DFT (LDA) gives Sr2OTe (space group P4/nmm) (under 8 GPa) a me* of 0.28 m0.
evGW0@r²SCAN gives orthorhombic PbZrO3 a calculated minimum direct energy gap of 3.806 eV.
DFT-r2SCAN gives FeSb2O6 (space group P-31c) an E_form of -1.52 eV per atom.
BEEF-vdW gives CuGeF6 (space group R-3) a spin polarization P close to the Fermi level of -99.91 % and a largest local magnetic moment (spin contribution) of 0.777 μB.
r²SCAN+SOC predicts that Zr3W2 (space group I4/mmm) has an average DOS within approximately ±0.2 eV of the Fermi level of 1.427 states/eV per atom.
PET-OMAD-S (machine-learned potential) gives Rb2TiClBr5 (space group I4mm) a lowest zone-centre optic mode frequency (negative when imaginary) of 18.09 1/cm.
rVV10 predicts that SbS (space group P-3m1) (-1% biaxial strain in the (0001) plane) has a calculated band gap of 0.00 eV.
DD-r²SCANH predicts that ramsdellite TiO2 (space group Pnma) (+3% uniaxial strain along [010], other dimensions held) has a calculated band gap of 4.40 eV. As measured, unstrained TiO2 (phase not stated) has a band gap of 3.05 eV (at T above 800 K).
r²SCAN+D3(BJ) gives SbOBr3 (space group C2/m) a d_avg (Br site to first-shell neighbours) of 3.016 Å.
r²SCAN-L predicts that ScZr2In3 (space group Cmmm) has an average DOS within approximately ±0.2 eV of the Fermi level of 0.784 states/eV per atom.
r²SCANh gives ScInGa2S6 (space group Imm2) a calculated minimum direct energy gap of 1.141 eV.
DFT-r2SCAN gives CrZnO2 (space group R-3m) an E_form of -1.71 eV per atom.
PET-OMAD-S (machine-learned potential) gives BaAg2Ga3 (space group P6/mmm) (remark: without LO-TO splitting) an ω_max(Γ) of 178 1/cm.
DFT-HSE06 predicts that N-Nb2O5 ((001) biaxial strain, ε = -3.6%) has a me* of 0.85 m0. Experiment gives Nb2O5 (α) an electron mass of 4 m_e (oxygen-deficient, n-type, Seebeck effect).
DFT-PBEsol predicts that Pt8SeS7 (space group P1) (uniaxial [010] strain of -0.8%) has an average volume per atom of 17.1 Å3/atom.
DFT-r2SCAN gives SrY2S3 (space group P-3m1) (started as P-3m1 (form 1)) an a-axis length of 3.992 Å, a lattice constant c of 19.86 Å, a volumetric mass density of 4.382 g/cc, an average distance from each atom to its closest neighbor of 2.808 Å and a smallest separation between any yttrium atom and another atom of 2.764 Å.